First-principles data

rhombohedral Au₃TiTa₃O₁₁ (space group R3̄c)
functional: r2SCAN with the gap of HSE06, with independent particles
thin-film extinction coefficient (k) at λ = 532 nm: 0.22
film RI at 532 nm: 3.04

spinel CdAl₂S₄ (space group Fd3̄m)
functional: r2SCAN with the gap of HSE06, with independent particles
thin-film extinction coefficient (k) at λ = 532 nm: 0.00
film RI at 532 nm: 2.50

anatase TiO₂ (space group I4₁/amd)
functional: r2SCAN with the gap of HSE06, with independent particles
thin-film extinction coefficient (k) at λ = 532 nm: 0.00
film RI at 532 nm: 2.40

antiferrodistortive SrTiO₃
functional: r2SCAN with the gap of HSE06, with independent particles
thin-film extinction coefficient (k) at λ = 532 nm: 0.00
film RI at 532 nm: 2.34

cubic CaHg₃Ti₄O₁₂ (space group Im3̄)
functional: r2SCAN with the gap of HSE06, with independent particles
thin-film extinction coefficient (k) at λ = 532 nm: 0.00
film RI at 532 nm: 2.70

rhombohedral Pb₂HfTiO₆ (space group R3)
functional: r2SCAN with the gap of HSE06, with independent particles
thin-film extinction coefficient (k) at λ = 532 nm: 0.00
film RI at 532 nm: 2.23

trigonal Al₂CS (space group P3̄m1)
functional: r2SCAN with the gap of HSE06, with independent particles
thin-film extinction coefficient (k) at λ = 532 nm: 0.00
film RI at 532 nm: 2.37

LaN (space group F-43m)
functional: r2SCAN with the gap of HSE06, with independent particles
thin-film extinction coefficient (k) at λ = 532 nm: 0.00
film RI at 532 nm: 2.91

beta-NaFeO2-type ZnGeN₂
functional: r2SCAN with the gap of HSE06, with independent particles
thin-film extinction coefficient (k) at λ = 532 nm: 0.00
film RI at 532 nm: 2.32

Ba2SrO3 (space group Immm)
functional: r2SCAN with the gap of HSE06, with independent particles
thin-film extinction coefficient (k) at λ = 532 nm: 0.00
film RI at 532 nm: 1.95

spinel HgAl₂S₄
functional: r2SCAN with the gap of HSE06, with independent particles
thin-film extinction coefficient (k) at λ = 532 nm: 0.00
film RI at 532 nm: 2.79

monoclinic SrLaTi₂O₅N (space group Pc)
functional: r2SCAN with the gap of HSE06, with independent particles
thin-film extinction coefficient (k) at λ = 532 nm: 0.00
film RI at 532 nm: 2.62